Calculated properties

* a-InGaZnO4 (cooling rate 3 K/ps), In atom (neighbours O at 2.05, 2.10, 2.15, 2.17 and 2.37 Å; nearest metal Ga at 3.03 Å; 4.1 Å from the defect) at an O vacancy holding one H (charge 0; as H on metal; the missing O was bonded to 1 In, 1 Ga and 1 Zn; nearest metals Zn at 1.7 Å, In at 2.0 Å, Ga at 2.4 Å, Ga at 3.4 Å and Ga at 3.6 Å): HSE06 on r2SCAN geometries (remark: not checked against measurements; a learned potential made the glass; this method's Ga and In couplings were 30 to 70% too small in two measured radicals; the isotropic part lacks core polarization; this form is never the stable one in HSE06) a_iso(¹¹⁵In) 43.7 MHz, smallest-magnitude principal value of the ¹¹⁵In hyperfine tensor 42.9 MHz, intermediate-magnitude principal value of the ¹¹⁵In hyperfine tensor 43.3 MHz, ¹¹⁵In A-tensor principal value (largest by absolute value) 44.8 MHz